{"formula": "InAg₂Zr(110)", "sg": "Fm-3m, #225", "case": "9.5 Å slab", "xc": "LDA", "remark": "doubtful: it includes the strain energy of another functional's geometry", "surface energy per unit area [J/m2]": 1.5}
{"formula": "ordered Hf₀.₅Zr₀.₅N(11-20)", "sg": "P6₃/mmc, #194", "case": "7.9 Å slab", "xc": "GAM", "E_vac − EF [eV]": 3.4}
{"formula": "MoReSe4", "sg": "Pmmn", "case": "sheet, 1 layer", "xc": "HSE06+D3(BJ)", "near-Fermi-level density of states (DOS, window half-width ≈ 0.2 eV) [states/eV per atom]": 0.376}
{"formula": "Sc8Te", "sg": "P-62m", "xc": "HSE06", "near-Fermi-level density of states (DOS, window half-width ≈ 0.4 eV) [states/eV per atom]": 0.728}